Simulation summary

r²SCAN predicts that ScHf5Si4 (P4/m) has a 3d-projected electron count per Sc site in the occupied bands of 1.8, a Sc 3d-band center vs. E_F (occupied states) of -1.46 eV, a 5d-projected electron count per Hf site in the occupied bands of 3.2, a Hf 5d-band center vs. E_F (occupied states) of -2.08 eV, a 3p-projected electron count per Si site in the occupied bands of 3.0 and a Si 3p-band center vs. E_F (occupied states) of -3.25 eV.
r²SCAN+rVV10 predicts that Y5GaBi2 (Pnma) has a 6s-projected electron count per Bi site in the occupied bands of 1.6, a Bi 6s-band center vs. E_F (occupied states) of -11.41 eV, a 6p-projected electron count per Bi site in the occupied bands of 3.8 and a Bi 6p-band center vs. E_F (occupied states) of -3.02 eV.